Simulation summary

Task: estimate the PBEsol result for orthorhombic HfZr2TiO8 (C222) (-1% biaxial strain parallel to (001)).
Answer: volume 13.3 Å³ per atom

Q: What does SCAN give for B2 CeMg (Pm-3m)?
A: The ⟨vF⟩ is 1.084 10⁵ m/s and the maximum local spin moment is 0.919 μB.
Measurements on CeMg (Pm-3m) find an ordered moment of 1.85 μB (CsCl type, for Ce, 4.2 K).

Q: What does MEAM (force field) give for CoCu3 (Pmmm)?
A: The volume is 11.8 Å³ per atom.

Q: What does LDA give for LiCo3C (Pm-3m) (no spin)?
A: The electronic density of states near the Fermi level (within about 0.2 eV) is 1.532 states/eV per atom.

Q: What does PBE give for tetragonal Ti2RuFe (P4/mmm)?
A: The volume is 13.8 Å³ per atom.

Q: What does PBE give for cubic FePb2TaO6 (Fm-3m) (remark: doubtful: it includes the strain energy of another functional's geometry)?
A: The formation energy is -1.89 eV per atom.

Q: What does PBEsol give for orthorhombic TiIrSi (Pnma) (under uniaxial strain of +3.6% in the [010] direction)?
A: The unit-cell parameter a is 6.138 Å, the b-axis lattice constant is 3.983 Å, the unit cell dimension c is 7.110 Å, the density is 10.24 g/cc, the mean nearest-neighbour (NN) spacing is 2.468 Å and the min. Si–1NN distance is 2.376 Å.

Q: What does CHGNet 0.3.0 (machine-learned potential) give for 3C-silver?
A: The GH is 16.84 GPa, the aggregate Young's modulus Y (VRH) is 46.96 GPa, the elastic stiffness constant C11 is 87.56 GPa, the elastic stiffness constant C12 is 66.97 GPa, the elastic stiffness constant C44 is 23.43 GPa and the Poisson's ratio from the Hill-averaged bulk and shear moduli is 0.394.
Experimentally, it has a shear modulus of 30.3 GPa (fcc), a Young's modulus of 83 GPa (polycrystal, annealed, commercial purity), a C11 of 124 GPa (A1, single crystal, 298 K, adiabatic), a C12 of 89.7 GPa (fcc, single crystal, 298 K), a C44 of 46 GPa (single crystal, 300 K) and a Poisson's ratio of 0.367 (fcc).

Task: estimate the HSE06 result for CuAu-ordered GaAs0.5Sb0.5.
Answer: computed bandgap 0.47 eV
Experimentally, GaAs0.5Sb0.5 (alloy, F-43m) has a band gap of 0.81 eV.

Q: What does PBE give for tetragonal VSi2 (vanadium disilicide) (I4/mmm) (remark: doubtful: it includes the strain energy of another functional's geometry)?
A: The total-energy difference E − E_P6422 is 68.48 meV per atom.

Q: What does HSE06@PBE give for hexagonal In2GaAlO6 (P-6m2)?
A: The computed bandgap is 3.15 eV.

Q: What does r2SCAN give for Cu2MnSn (Cmcm) (-1.5% biaxial strain in the (100) plane)?
A: The net magnetization is 0.98 μ_B/atom.
In experiments on unstrained Cu2MnSn (Fm-3m), the saturation moment per atom is 1.02 μB (printed as average moment per Mn atom).